Computed values

[DFT-LDA] HfVO4, (010) film, about 13 Å thick ({110} on the underlying tetragonal axes), with Se for the outermost O: density of states within about 0.2 eV of the Fermi energy = 0.598 states/eV per atom, degree of spin polarisation around EF = 93.90 %, maximum local spin moment = 1.056 Bohr magnetons